HSE06 run on MoPd9Ag2 (P4/mmm), Cd substituting for Ag, 1 in 4 finished: mean density of states in a window of roughly ±0.4 eV centred on EF = 0.576 states/eV per atom
r2SCAN run on A15 Nb3Au, Au-site Zr, with 12.5% zirconium finished: mean density of states in a window of roughly ±0.4 eV centred on EF = 1.083 states/eV per atom
PBEsol run on TiFe3C (Pm-3m), neutral Ti-on-Fe antisite defect, 35-atom simulation cell finished: mean density of states in a window of roughly ±0.4 eV centred on EF = 0.710 states/eV per atom
OFR2 run on BaPt2Al2 (P4/nmm) finished: mean density of states in a window of roughly ±0.4 eV centred on EF = 0.559 states/eV per atom
r2SCAN run on Y3Sc5S8 (R-3m) finished: mean density of states in a window of roughly ±0.4 eV centred on EF = 0.507 states/eV per atom
PBEsol run on K2TiNbO6 (P4mm) finished: mean density of states in a window of roughly ±0.4 eV centred on EF = 0.467 states/eV per atom, electron spin polarization in an energy window around EF = -12.20 %, maximum atom-resolved spin moment = 0.098 μ_B
r2SCAN run on Pt13Ag3 (P-6m2), Pt-site Ni (next to 2 Ag and 10 Pt), 1-in-26 replacement finished: mean density of states in a window of roughly ±0.4 eV centred on EF = 0.979 states/eV per atom, electron spin polarization in an energy window around EF = -3.09 %, maximum atom-resolved spin moment = 1.159 μ_B
r2SCAN run on Cr2Co (I4/mmm) finished: mean density of states in a window of roughly ±0.4 eV centred on EF = 0.810 states/eV per atom